DFT results

When Sr2Y2AgAuSe6 [Amm2] is calculated with PET-OMAD-S (machine-learned potential), the volume is 24.5 Å³ per atom. When Sn$_{5}$GeSi$_{4}$C$_{2}$ [Cm] (-2% (001) biaxial strain) is calculated with DFT (PBEsol), the calculated band gap is 0.00 eV. When YAgO [P4/nmm] is calculated with hybrid DFT (HSE06) (remark: without LO-TO splitting), the highest zone-center phonon is 542 cm⁻¹. We ran DFT (PBEsol) on ZrVNiSi$_{3}$ [Amm2] and found that its volume is 14.2 Å³ per atom.